At the r2SCAN+rVV10 level, a Pca2_1 HfO$_2$ (111) slab in vacuum (5 cation layers) (polar c direction, ε$_∥$ = -3% (biaxial), each 42 Å² cell carrying 1 extra OH⁻ on its positive surface and 1 extra H⁺ on its negative surface) (remark: not checked against measurements) shows a surface energy γ (mean of both faces, relative to the equally strained crystal and free H2O at 0 K) of 1.1 J/m2, an energy relative to the bulk monoclinic (P21/c) phase without strain and free H2O at 0 K of 418.9 meV per cation and an E$_{rel}$ of the parent bulk at equal strain (ref. unstrained bulk m-phase, P21/c) of 132.2 meV per cation.
According to r2SCAN+rVV10, an unsupported (100) nanosheet comprising 6 cationic layers of orthorhombic Pbcn-Hf$_{0.5}$Zr$_{0.5}$O$_2$ (1 H$_2$O adsorbed on each side of the slab per 30 Å² cell, Hf and Zr on alternating planes, indexed to a 4.9 × 5.7 × 5.2 Å bulk cell) (remark: this method missed its lab check) has a surface energy γ (mean of both faces, relative to the crystal and free H2O at 0 K) of 1.1 J/m2 and an adsorption energy per H$_2$O relative to the bare film (negative if favorable) of -2.222 eV.
At the r2SCAN on r2SCAN+rVV10 geometries level, an unsupported 6-cation-layer ZrO$_2$ (001) slab cleaved from the tetragonal P42/nmc phase (both surfaces with 2 × (2 F in place of one O) per 26 Å² cell each, indexed to a 3.6 Å × 3.6 Å × 5.2 Å cell) (remark: not checked against measurements; it may have no barrier to the lower form; only metastable) shows a surface energy γ (mean of both faces, relative to the crystal and free HF and H2O at 0 K) of -1.0 J/m2, a total energy referenced to the monoclinic (P21/c) bulk crystal and isolated HF and H$_2$O at T = 0 K of -190.4 meV per cation, a total-energy change per oxygen atom of the bare film replaced by 2 F, with uptake of HF and release of H$_2$O (exothermic if negative) of -1.927 eV and a magnitude of the vacuum-level step across the film of 0.03 eV.